DFT results

At the r2SCAN+D3(BJ) level, ordered CuSn0.5Ge0.5O3 [Pmm2, #25] (remark: not the ground state; doubtful: the cell and its end members may not have kept one structure) shows an energy of mixing from CuGeO3 and CuSnO3 in the Pmma structure of 32.05 meV/atom.